Computed values

r2SCAN+rVV10 run on Ta₂AuCuSe₅ [P2₁/m] finished: mean atomic volume = 22 Å³ per atom
DFT-r2SCAN run on Ga₂SrGeSiO₈ [P2₁/c] finished: mean atomic volume = 14 Å³ per atom